| crystal | system | theory | remark | ΔE‡ from the separately adsorbed reactants [eV] |
|---|---|---|---|---|
| fluorine-assisted abstraction N2H4* + F* → NH2NH* + HF* on Ir(111) precovered with 7.8 F per nm² | 1.03 nm² cell | optB88-vdW//rev-vdW-DF2 | the same calculation in rev-vdW-DF2 missed its lab check on clean surfaces' barriers; a lower minimum lies just before the saddle | 0.56 |
| elementary step CH2CHCH* + O* → CH2CHC* + OH* on Ru(0001) | - | r2SCAN+rVV10//rev-vdW-DF2 | the same calculation in rev-vdW-DF2 missed its lab check | 1.54 |
| step in which adsorbed TiBr4 and adsorbed SiI3 react to give adsorbed TiBr3 and adsorbed SiBrI3 on Si-terminated C54-TiSi2(111) | - | rev-vdW-DF2 | this method missed its lab check; further bonds break past the saddle; the top lies below the separated reactants or products | 0.71 |
| surface reaction Si2H6_ads + Br_ads → SiH3SiH2_ads + HBr_ads on Si-terminated TaSi2(10-12) | - | RPBE//rev-vdW-DF2 | an adsorbate has partly split | 1.31 |
| reaction RhCp(CO)2* + H* → Rh(CO)2* + CpH* on Rh(111) | - | r2SCAN+rVV10//rev-vdW-DF2 | the same calculation in rev-vdW-DF2 missed its lab check; the path may rise further; only an estimate, as no saddle converged; the slab's lower magnetic state isn't used | 0.42 |
| the reaction CCHCHCHCHO* + O* → CCHCHCHCO* + OH* on Ni(111) | - | RPBE//rev-vdW-DF2 | - | 1.48 |
| formation of RhCl2* and SiCl4* from RhCl3* and SiCl3* on the Si-terminated (011) facet of MnP-type RhSi (b < a < c setting) | - | optB88-vdW//rev-vdW-DF2 | the same calculation in rev-vdW-DF2 missed its lab check; further bonds break past the saddle | 1.06 |
| reaction of the adsorbed tetramethylethylenediamine complex Ni(tmeda)Cl2 with adsorbed Al(C2H5)3 to yield the adsorbates Ni(tmeda)Cl and Al(C2H5)3Cl on NiAl(110) terminated by aluminum and nickel | tmeda: tetramethylethylenediamine | RPBE//rev-vdW-DF2 | only an estimate, as no saddle converged; further bonds break past the saddle | 0.57 |
| zinc-assisted abstraction MoO2Br2* + Zn* → MoO2Br* + ZnBr* on Mo(110) precovered with 14.3 Zn per nm² | 1.12 nm² cell | r2SCAN+rVV10//rev-vdW-DF2 | the same calculation in rev-vdW-DF2 missed its lab check on clean surfaces' barriers; the barrier may be too low, as DFT didn't follow the whole path; DFT didn't follow the whole path | 0.45 |
| Langmuir–Hinshelwood reaction Ir(CH2CHCH2)2* + H* → Ir(CH2CHCH2)* + CH3CHCH2* on the Si termination of IrSi(011) (axis convention b < a < c) | - | r2SCAN+rVV10//rev-vdW-DF2 | the same calculation in rev-vdW-DF2 missed its lab check; the saddle is only one stage's, and another may be higher; DFT didn't follow the whole path | 1.41 |
| step in which adsorbed N2H4 and adsorbed F react to give adsorbed NH2NH and adsorbed HF on N/Ti-terminated TiN(100) | - | rev-vdW-DF2 | this method missed its lab check; freeing the products takes more than this barrier; only an estimate, as no saddle converged; a reactant or product has no intact minimum | 1.23 |
| the reaction Si3H8* + Cl* → SiH3SiH2SiH2* + HCl* on Co/Si-terminated CoSi(100) | - | r2SCAN+rVV10//rev-vdW-DF2 | the same calculation in rev-vdW-DF2 missed its lab check; an adsorbate has partly split; the slab's lower magnetic state isn't used | 1.35 |